Computed values

the aqueous oxidation of the Si-P bond of SiH2(OH)-PH2 (a cluster model of phosphorus-doped silicon) by H2O2 with NH3, 3 further explicit waters, etchant at 1 mol/L, its parts already together, multistep oxidation / ωB97M-V/SMD//B3LYP-D4 (remark: this method missed its lab check) / G(reactant complex) − G(separated reactants) at 25 °C: 19.7 kJ/mol / Gibbs energy of activation Δ‡G for TS1 measured from the isolated reactants (formation of the Si-O bond, 25 °C): 52.2 kJ/mol / Gibbs free energy of the intermediate (adduct) relative to the separated reactants at 25 °C: 25.7 kJ/mol / G_rel of TS2 (P–O formation, Si–P and O–O scission, H-transfer, 25 °C, zero at isolated reactants): 55.0 kJ/mol / G(product complex) − G(separated reactants) at 25 °C: -370.0 kJ/mol
Ta4N3 (I4/mmm), C migration by the interstitial mechanism, on the way C takes a site of N and pushes that atom out, in the fastest direction, within the (001) plane / PBEsol + harmonic transition-state theory on rescaled r2SCAN geometries and vibrations (remark: not checked against measurements; a lower path may have been missed) / log₁₀ D (D in m²/s) at 100 °C: -64.7 / log₁₀ D (D in m²/s) at 400 °C: -38.2 / log₁₀ D (D in m²/s) at 800 °C: -25.9 / diffusion Ea (local Arrhenius slope, 400 °C): 4.41 eV / log₁₀[D₀/(m² s⁻¹)] at 400 °C: -5.2